1. Zn2CdMgO4 [Pmm2]: MACE-MPA-0 (machine-learned potential) Hill shear modulus 33.92 GPa, polycrystalline Young's modulus (Hill) 92.15 GPa, ν (Hill average) 0.358, polycrystalline longitudinal sound velocity 5.459 km/s, S-wave velocity of the polycrystalline material 2.564 km/s, elastic Debye temperature θ_D 362.3 K